First-principles data

[r2SCAN+rVV10] Na3CoF6 in P21/c: bulk modulus = 62 GPa